First-principles data

Crystal, Space group, Method, Remark, Volume [Å³/atom]
U2Cu4P5, #139, r²SCAN, doubtful, 15.8
Re8Ge, #139, GGA-PBEsol, -, 14.7